Hg(NO3)(OH) (space group P2_1/c, #14), H-site vacancy, in equilibrium with the competing phases the host would decompose into
functional: r2SCAN+rVV10 with HSE06 band edges
formation energy with Fermi level at valence band top (charge +1): 0.25 eV
formation energy with Fermi level at valence band top (charge 0): 1.43 eV
formation energy with Fermi level at valence band top (charge -1): 2.91 eV

Hg2GeSiAs4 (space group I-4)
functional: HSE06 + spin-orbit coupling
undoped conductivity over relaxation time (300 K): 0.069 ×10¹⁸ per Ω m s
undoped conductivity over relaxation time (600 K): 0.48 ×10¹⁸ per Ω m s
undoped conductivity over relaxation time (900 K): 1.2 ×10¹⁸ per Ω m s

Lu2WO6 (space group P2_12_12_1, #19), W self-interstitial
functional: r2SCAN with HSE06 band edges
remark: further charges may be stable; From another starting structure this defect rearranged the whole cell, so a lower form exists, its energies are upper limits, and its levels may be wrong
zero phonon line (hole capture at charge +2): 2.56 eV
relaxation energy (hole capture at charge +2): 0.89 eV
mean phonon energy (hole capture at charge +2): 54 meV
emission peak if radiative (hole capture at charge +2): 1.67 eV
emission width at 300 K (hole capture at charge +2): 0.59 eV

InGaP2(001) with a NiGa overlayer
functional: r2SCAN with HSE06 band edges
remark: this method failed a lab check: a barrier's change between two contacts on one III–V crystal; this method failed a lab check: a barrier's change between two nitrides or other such compounds on Si or Ge
electron barrier: 0.77 eV
hole barrier: 0.96 eV

CaCuPtO4 (space group C2/c, #15)
functional: r2SCAN meta-GGA
electron density of states mass: 7.6 m_e
effective density of conduction states at 300 K: 5.3e+20 per cm³
distance to the next conduction band of its spin: 0.02 eV
hole mass: 2.9 m_e
hole density of states mass: 2.8 m_e
effective density of valence states at 300 K: 1.2e+20 per cm³

EuOsRhB2 (space group F222, #22)
functional: r2SCAN meta-GGA
field gradient Vzz (Os): 34.3 ×10²¹ V/m²
field gradient's asymmetry (Os): 0.15
quadrupole coupling size (Os): 713 MHz
highest NQR line (Os): 358 MHz

V2O2(OH)3 (space group Cm, #8)
functional: r2SCAN + spin-orbit coupling
magnetic anisotropy constant: 0.025 MJ/m³
magnetic anisotropy energy: 0.0067 meV per magnetic atom

CrMnAs (space group P-62m, #189)
functional: r2SCAN + spin-orbit coupling
orbital moments (spins along c, Cr): -0.010 μB
orbital moments (spins along c, Mn): 0.019 μB
orbital moments (spins along a, Cr): -0.009 μB
orbital moments (spins along a, Mn): 0.015 μB

weberite-type Ca2Sb2O7, Ca self-interstitial, at the allowed chemical potentials that minimize its formation energy
functional: r2SCAN with HSE06 band edges
remark: further charges may be stable
formation energy with Fermi level at valence band top (charge +2): -2.02 eV

KZn2(BO3)Cl2 (space group R32), at 300 K
functional: r2SCAN meta-GGA
frequency below which heat is carried (90%): 143 cm-1

La3IrIn3Ge2 (space group P-62m, #189)
functional: r2SCAN meta-GGA
quadrupole coupling size (Ir): 140 MHz
highest NQR line (Ir): 69.9 MHz

Cs2UMo3O12 (space group P2/c, #13)
functional: r2SCAN+U
volume: 16.4 Å³/atom

NbSbO4 (space group Pna2_1, #33), Cl-for-O substitution, Wyck. 4a, frac. coords. 0.08 0.7 0.44, most defect-favoring growth limit
functional: r2SCAN with HSE06 band edges
remark: further charges may be stable
formation energy with Fermi level in mid gap: 0.87 eV

Cr2Ni3Rh4 (space group C2/m, #12)
functional: r2SCAN + spin-orbit coupling
magnetic anisotropy constant: 0.12 MJ/m³
magnetic anisotropy energy: 0.017 meV per magnetic atom

CaAu2Si2 (space group I4/mmm)
functional: r2SCAN meta-GGA
field gradient Vzz (Au): -6.62 ×10²¹ V/m²
field gradient's asymmetry (Au): 0.00
quadrupole coupling size (Au): 87.6 MHz
highest NQR line (Au): 43.8 MHz

KCr(SeO4)2 (space group C2/m)
functional: r2SCAN + spin-orbit coupling
orbital moments (spins along [−0.43 0.14 1], Cr): -0.028 μB
orbital moments (spins along [1 −0.41 0.57], Cr): -0.027 μB

Sr2IrCuIn4 (space group Amm2, #38), 193Ir Mössbauer resonance
functional: r2SCAN meta-GGA
quadrupole splitting (Ir): 2.09 mm/s
field gradient Vzz (Ir): 13.4 ×10²¹ V/m²
field gradient's asymmetry (Ir): 0.26

Tb2Au2Sn (space group P4/mbm, #127)
functional: r2SCAN meta-GGA
field gradient Vzz (Au): -12.9 ×10²¹ V/m²
field gradient's asymmetry (Au): 0.68
quadrupole coupling size (Au): 171 MHz
highest NQR line (Au): 91.7 MHz

LiAc4AuO8 (space group Cmmm, #65)
functional: r2SCAN meta-GGA
quadrupole coupling size (Au): 281 MHz
highest NQR line (Au): 140 MHz

Y4CAs (space group C2/c, #15)
functional: r2SCAN+rVV10
plasma frequency: 1.18 eV
rms Fermi velocity: 1.78 ×10⁵ m/s
resistivity times mean free path: 66.7 ×10⁻¹⁶ Ω m²
lowest plasma frequency: 0.87 eV
highest plasma frequency: 1.35 eV
resistivity times mean free path along best axis: 53.8 ×10⁻¹⁶ Ω m²

Cs2UO2Cl4 (space group C2/m), at 300 K
functional: r2SCAN+rVV10
frequency below which heat is carried (90%): 253 cm-1

alpha-quartz GeO2 (space group P3121)
functional: r2SCAN meta-GGA
rms displacement along one axis at 0 K (Ge): 0.037 Å
rms displacement along one axis at 0 K (O): 0.061 Å

Na2AuAs (space group Cmcm, #63)
functional: r2SCAN shifted to the HSE06 gap
direct absorption at 589 nm: 19 per μm

YTaCo2 (space group P4/mmm)
functional: r2SCAN + spin-orbit coupling
orbital moments (spins along c, Y): 0.000 μB
orbital moments (spins along a, Y): -0.013 μB